{"formula": "V_SiH_3 near the interface of amorphous SiO₂ on amorphous InGaZnO₄", "case": "in the amorphous SiO₂, 1.8 Å away from interface 1", "xc": "HISS", "remark": "one site in one model; includes a wider rearrangement of the stack; an unsure charge correction; not checked against measurements", "energy released on binding 3 free H atoms at constant charge -1 [eV]": 14.09, "Eb relative to 3 free H atoms (positive if bound), EF at the CBM of a-InGaZnO₄ [eV]": 11.13}
{"formula": "a Si vacancy with added 3 H near the interface of nitrided SiO2 on 4H-SiC(11-20)", "case": "2.2 Å into the 4H-SiC from interface 1", "xc": "r²SCAN", "remark": "one site in one model; a broken-symmetry spin state; not checked against measurements", "energy released on binding 3 free H atoms at constant charge -1 [eV]": 12.49}
{"formula": "3H-decorated Si vacancy near the HfO₂/Si(001) interface", "case": "in the silicon, 3.1 Å away from interface 1 with HfO₂, top (001) face", "xc": "HSE06", "remark": "one site in one model; includes a wider rearrangement of the stack; the carrier is trapped on other atoms nearby; not checked against measurements", "energy released on binding 3 free H atoms at constant charge +1 [eV]": 7.96}